Computed values

1. CaHfF6 [#12]: PBEsol (remark: without LO-TO splitting) highest optical phonon frequency at Γ 631 cm-1
2. MgGe2Zn2O5 [#160]: r2SCAN (remark: without LO-TO splitting) highest optical phonon frequency at Γ 637 cm-1
3. InGa4AlSb6 [#156], under uniaxial strain of -1.5% in the [11-20] direction: HSEsol calculated band gap 0.35 eV
4. AuAlSe2 [P42/m]: HSE06 calculated band gap 3.65 eV
5. NbVS3Te [#156]: rVV10 (remark: without LO-TO splitting) highest optical phonon frequency at Γ 366 cm-1
6. Sc2ZnAl3 [P63/mmc]: r2SCAN resistivity ρ at 300 K 31.7 μΩ·cm
7. PbBr3 [C2/m], +1.12% shear strain between [100] and [010]: rVV10 energy relative to the unstrained structure 0.141 meV per atom, shear component of the stress tensor 0.118 GPa
8. YSbO4 [#88]: MACE-MPA-0 (machine-learned potential) average volume per atom 13.0 Å^3/atom
9. W2MoS6 [#8], (001)-plane biaxial strain: +1.2%: PET-OMat-S+D3(BJ) (machine-learned potential) (remark: without LO-TO splitting) highest optical phonon frequency at Γ 438 cm-1
10. V2WRu [#225], at 3 gigapascals: SG4 lowest zone-centre optic mode frequency (negative when imaginary) 211.1 cm-1
11. Ta2CoAl3 [#166], under uniaxial strain of +1% in the [11-20] direction: r2SCAN average volume per atom 14.6 Å^3/atom
12. 2H-niobium disulfide, (0001)-plane biaxial strain: +2.4%: rev-vdW-DF2 average volume per atom 19.8 Å^3/atom
13. Cd3Mg2S5 [I-4m2]: HSE03+SOC calculated smallest valence-to-conduction band gap at the same k-point 2.656 eV
14. TaMoRh6 [P-6m2]: AM05 electronic density of states near the Fermi level (within about 0.2 eV) 0.713 states/eV per atom
15. AgAl2S3I [Cm]: PBEsol E_f -0.84 eV/atom
16. Zr2NbTaN4 [#25]: HSE06 calculated band gap 0.00 eV
17. 2H-indium arsenide: r2SCAN lattice constant a 4.310 Å, lattice constant c 7.084 Å, density ρ 5.529 g/cm3, mean nearest-neighbour distance 2.643 Å, mean As–neighbor distance (4 nearest neighbors) 2.645 Å [expt.: a = 4.274 Å (wurtzite); InAs (F-43m): density = 5.66 g/cm³ (300 K)]
18. CaZnP [#12]: HSE06 (remark: without LO-TO splitting) highest optical phonon frequency at Γ 285 cm-1
19. YLiSSe [#35]: HSE06 calculated smallest valence-to-conduction band gap at the same k-point 2.873 eV
20. CuCoS2 [#11]: RPA@r2SCAN E_f -0.44 eV/atom
21. In4GaAs3Sb2 [R3m]: r2SCAN average volume per atom 30.0 Å^3/atom
22. InAl3N3As [#160], (0001)-plane biaxial strain: -0.75%: HSE12s+SOC average volume per atom 13.9 Å^3/atom
23. Rh2CuGe [#225]: PET-OMat-S (machine-learned potential) lowest zone-centre optic mode frequency (negative when imaginary) 164.6 cm-1
24. BaHOI [#186], at 1.5 gigapascals: r2SCAN calculated smallest valence-to-conduction band gap at the same k-point 4.580 eV